Calculated properties

We ran r2SCAN+rVV10 on a freestanding (10-10)-oriented film of wurtzite AlN (P63mc, 5 cation layers thick) (pristine surface) (remark: not checked against measurements; rough) and found that its triplet energy relative to the singlet is 4.1 eV.
When a 6-atom tungsten cluster supported on hydroxylated α-Al2O3(0001) bearing 15.3 bridging OH per square nanometre (most stable structure located, not reacted with the substrate) is calculated with r2SCAN+rVV10 (remark: this method missed its lab check; may include a change of the surface itself; rests on an intact structure that is metastable against reacting with the surface), the energy cost of splitting off one atom as an isolated adatom is 4.88 eV.
When gaseous GaMe2(NHtBu) (name: (tert-butylamido)dimethylgallium) is calculated with binary-encounter-Bethe (BEB) theory on Hartree-Fock orbitals with an ωB97M-V threshold (remark: not checked against measurements), the Maxwellian EII rate coefficient at kT_e = 2 eV is 5.4e-16 m³/s, the Maxwellian EII rate coefficient at kT_e = 3 eV is 4.1e-15 m³/s, the Maxwellian EII rate coefficient at kT_e = 5 eV is 2.7e-14 m³/s and the Maxwellian EII rate coefficient at kT_e = 10 eV is 1.4e-13 m³/s.
When a silicon vacancy paired with an oxygen vacancy in HfSiO4 (hafnium silicate) (I41/amd) (charge -1, spin 1/2, about C1 symmetry, nucleus: O with 1 Si at 1.62 Å and 2 Hf at 2.25 to 2.27 Å, 2.22 Å from the atom with the most spin) is calculated with r2SCAN on HSE06 geometries (remark: this charge is never the stable one; in a test radical the isotropic part was over 25% off the all-electron value), the isotropic ¹⁷O hyperfine constant A_iso is -81.0 MHz and the ¹⁷O dipolar hyperfine coupling T (A∥ = a_iso + 2T) is -15.0 MHz.
When SnCl4 adsorbed on methylated a-SiO2 representing SiOCH, with surface densities of 2.8 nm⁻² for Si-CH3 and 1.4 nm⁻² for OH (in-plane cell area 1.45 nm²) is calculated with transition-state theory on rev-vdW-DF2//r2SCAN+rVV10 (remark: not checked against measurements; one patch of a glass that a learned potential made; the slab may have a lower form), the common logarithm of k_des in s⁻¹ for the molecularly adsorbed species leaving intact at 150 °C is 12.9.
We ran LC-ωPBE-D3(BJ)/SMD//B3LYP-D4 on aqueous Sn–N bond cleavage by HF and H3O⁺ in the Sn(OH)3-NHSn(OH)3 cluster model of an oxidized tin nitride surface (pathway with the new ligand coordinating to the metal first, 3 additional explicit waters, preformed etchant complex at 1 mol/L) (remark: this method missed its lab check; the change with temperature is unreliable; the metal has fewer neighbors than in many solids, so may react far more easily than its film; the metal may hold too few waters; ωB97M-V's barriers on metals are below measured ones; forms with a further bridge, which can be much lower, were left out) and found that its base-10 logarithm of the per-bond Eyring rate in s⁻¹ at 80 °C and a pre-associated etchant concentration of 1 mol L⁻¹ is 0.5.
We ran harmonic transition-state theory on optB88-vdW//rev-vdW-DF2 on the reaction CH3N(CH2)CH2* → CH3N(CH)CH2* + H* on Al/Rh-terminated RhAl(110) (remark: the same calculation in rev-vdW-DF2 missed its lab check on barriers) and found that its log10 of the forward rate constant in s⁻¹ at 200 °C is 4.8, its log10 of the forward rate constant in s⁻¹ at 300 °C is 6.2, its log10 of the forward rate constant in s⁻¹ at 400 °C is 7.3 and its log10 of the reverse rate constant in s⁻¹ at 300 °C, per site at unit coverages is 5.3.
We ran r2SCAN with semicore states on an O atom (bonded to 2 In and 1 Ga at 1.85 to 2.13 Å) in a-InGaO (In:Ga = 3:1) (pristine, quenched model 3) (remark: such values missed their lab check; a learned potential made the glass) and found that its ¹⁷O quadrupole coupling C_Q (eQV_zz/h) is 3.80 MHz.
When the hafnium arsenide Hf3As2 (Pnma) (r2SCAN-relaxed structure, b < c < a) is calculated with PBEsol + Boltzmann transport with a constant relaxation time (remark: the same calculation in r2SCAN missed its lab check on Hall coefficients for a constant mean free path), the ordinary low-field Hall coefficient RH for B ∥ a at 295 K (negative for electrons) is -7.51 ×10⁻¹⁰ m³/C, the low-field Hall coefficient R0 for H ∥ b at T = 295 K is -27.4 ×10⁻¹⁰ m³/C, the RH (ordinary, B → 0, B ∥ c, T = 295 K, negative if electron-like) is 2.25 ×10⁻¹⁰ m³/C and the directionally averaged low-field Hall coefficient R0 at T = 295 K is -10.9 ×10⁻¹⁰ m³/C.
When an oxygen vacancy paired with a gallium vacancy in InGaZnO4 (IGZO) (P2/m) (Ga and Zn ordered in rows, charge 0, spin 1/2, on the O site with 2 Ga and 2 Zn at a mean 1.99 Å, about C1 symmetry, nucleus: Zn with 4 O at 1.96 to 1.99 Å, 1.99 Å from the atom with the most spin) is calculated with DD-PBE0 on HSE06 geometries, the ⁶⁷Zn quadrupolar coupling constant CQ is 10.3 MHz and the site spin magnetisation (Voronoi-cell integration) is 0.003 electrons.
We ran ωB97M-V//ωB97X-D3(BJ) on dissociative electron attachment to gas-phase AlH(NH2)2 yielding Al(NH2)2⁻ + H (remark: not checked against measurements) and found that its thermodynamic threshold (T = 0 K) is 2.70 eV.
We ran r2SCAN+rVV10 on a 5-layer stack of WS2 in AbA CaC BcB CaC AcA stacking (stacking order: bottom → top, anions: uppercase) (remark: not checked against measurements) and found that its ⟨φ⟩_5 − ⟨φ⟩_4 (layer averages of the electrostatic potential at the atoms, numbered from the lowest layer) is -7.5 mV and its net electron transfer from layer 4 to the overlying layer 5 is 0.05 ×10¹² cm⁻².
We ran rev-vdW-DF2 on CF3C(O)O* → CF3CO* + O* on Ir(111) and found that its transition-state C–O bond length for the bond being broken is 1.92 Å, its magnitude of the TS imaginary frequency with the slab atoms held fixed is 254 cm⁻¹, its transition-state net Bader charge of the adsorbate is -1.01 e and its ZPE difference between transition state and initial state is -0.09 eV.
When the reaction Hf-N + NH3 → Hf-NH2 + H-N of one molecule with one Hf-N bond in glassy Hf2Si2O5N2 (before the molecule arrives at one representative 2.33 Å Hf–N bond, attacked Hf coordinated by 6 O and 1 N, leaving N by 1 Si and 3 Hf at 90°, 101° and 114° to that bond) is calculated with r2SCAN+rVV10 (remark: a learned potential made the glass), the net Bader charge of the hafnium atom under attack is 2.65 e and the net atomic charge of the leaving N from Bader analysis is -1.97 e.
We ran DFT-r2SCAN on half-Heusler MgAuSn (F-43m) (remark: not checked against measurements) and found that its Sn-p fraction of the projected DOS at the Fermi energy is 66 %.
We ran DFT-r2SCAN on N on O's site in amorphous In-Ga-Zn oxide (In:Ga:Zn = 2:1:3) (remark: a learned potential made the glass; not checked against measurements, and a related check on crystals missed; a single hole may be bound too weakly) and found that its standard deviation over sites of the effective correlation energy U is 0.28 eV.